crystal & system & method & remark & result \\
\hline
isolated neutral Nb–Lu atom pair & lowest electronic state located, positive if the negative end points away from Lu & scalar-relativistic r²SCAN & - & dipole moment at R = 1.4 Å -0.02 D; dipole moment at R = 1.5 Å 0.30 D; dipole moment at R = 1.6 Å 0.61 D; dipole moment at R = 1.8 Å 1.02 D; dipole moment at R = 2 Å -0.19 D; dipole moment at R = 2.2 Å -0.10 D \\
gaseous AlMe2(CH2SiMe3) & - & PBE0-D3(BJ) & - & permanent electric dipole moment 0.34 D; highest occupied molecular orbital (HOMO) energy -7.18 eV; calculated HOMO-LUMO separation 6.74 eV; ZPE correction to the electronic energy 545.8 kJ mol⁻¹; S°(298 K) 512 J/(mol K); harmonic ν̃ of the most intense IR band 749 cm⁻¹ \\
isolated neutral He–Y atom pair & lowest electronic state located, positive if the negative end points away from Y & scalar-relativistic r²SCAN & - & dipole moment at R = 3.5 Å -0.40 D \\
gaseous [Mg(SiMe3)2]2 & - & PBE0-D3(BJ) & - & permanent electric dipole moment 0.62 D; highest occupied molecular orbital (HOMO) energy -5.58 eV; calculated HOMO-LUMO separation 3.77 eV; ZPE correction to the electronic energy 1167.7 kJ mol⁻¹; S°(298 K) 916 J/(mol K); harmonic ν̃ of the most intense IR band 852 cm⁻¹ \\
gaseous MnO2 & name: manganese dioxide & ωB97M-V without VV10//ωB97X-D3(BJ) & - & net dipole moment 2.99 D \\
gaseous InEt3 & - & PBE0-D3(BJ) & - & permanent electric dipole moment 0.06 D; highest occupied molecular orbital (HOMO) energy -6.42 eV; calculated HOMO-LUMO separation 5.51 eV; ZPE correction to the electronic energy 505.0 kJ mol⁻¹; S°(298 K) 463 J/(mol K); harmonic ν̃ of the most intense IR band 3023 cm⁻¹ \\
gaseous c-C3F6 & name: hexafluorocyclopropane & ωB97M-V without VV10//ωB97X-D3(BJ) & - & net dipole moment 0.00 D; isotropic static electronic polarizability 6.06 Å^3 \\
gaseous C2H6 & - & ωB97X-D3(BJ) & - & net dipole moment 0.00 D \\
gaseous Zr(OMe)4(OMe2) & - & PBE0-D3(BJ) & - & permanent electric dipole moment 1.69 D; highest occupied molecular orbital (HOMO) energy -7.17 eV; calculated HOMO-LUMO separation 6.92 eV; ZPE correction to the electronic energy 648.0 kJ mol⁻¹; S°(298 K) 649 J/(mol K); harmonic ν̃ of the most intense IR band 1194 cm⁻¹ \\
gaseous Hf(OMe)4(NHMe2) & name: (dimethylamine)tetramethoxohafnium & ωB97M-V without VV10//ωB97X-D3(BJ) & - & net dipole moment 1.48 D \\
gaseous Cu(dmae) & dmae: 2-dimethylaminoethoxo & PBE0-D3(BJ) & - & permanent electric dipole moment 5.30 D; highest occupied molecular orbital (HOMO) energy -5.18 eV; calculated HOMO-LUMO separation 3.73 eV; ZPE correction to the electronic energy 377.4 kJ mol⁻¹; S°(298 K) 379 J/(mol K); harmonic ν̃ of the most intense IR band 2889 cm⁻¹ \\
gaseous WO(OH) & name: hydroxooxotungsten & ωB97M-V without VV10//ωB97X-D3(BJ) & - & net dipole moment 3.08 D \\
gaseous BiMe2(NMe2) & - & PBE0-D3(BJ) & - & permanent electric dipole moment 0.93 D; highest occupied molecular orbital (HOMO) energy -5.84 eV; calculated HOMO-LUMO separation 5.47 eV; ZPE correction to the electronic energy 401.0 kJ mol⁻¹; S°(298 K) 432 J/(mol K); harmonic ν̃ of the most intense IR band 3012 cm⁻¹ \\
gaseous Ni(dmap)2 & dmap: 1-dimethylamino-2-propoxo & PBE0-D3(BJ) & a ground state's spin is unsure & permanent electric dipole moment 0.37 D; highest occupied molecular orbital (HOMO) energy -5.26 eV; calculated HOMO-LUMO separation 5.01 eV; ZPE correction to the electronic energy 911.9 kJ mol⁻¹; S°(298 K) 546 J/(mol K); harmonic ν̃ of the most intense IR band 3019 cm⁻¹ \\
isolated neutral Si–Ru atom pair & lowest electronic state located, positive if the negative end points away from Ru & scalar-relativistic r²SCAN & - & dipole moment at R = 1.1 Å 2.40 D; dipole moment at R = 1.2 Å 1.25 D; dipole moment at R = 1.3 Å 0.39 D; dipole moment at R = 1.4 Å 0.05 D; dipole moment at R = 1.5 Å -0.27 D; dipole moment at R = 1.6 Å 0.21 D \\
isolated neutral Ru–Hg atom pair & lowest electronic state located, positive if the negative end points away from Hg & scalar-relativistic r²SCAN & - & dipole moment at R = 1.5 Å -0.37 D; dipole moment at R = 1.6 Å -0.31 D; dipole moment at R = 1.8 Å -1.23 D; dipole moment at R = 2 Å -1.05 D; dipole moment at R = 2.2 Å -0.11 D; dipole moment at R = 2.4 Å -0.02 D \\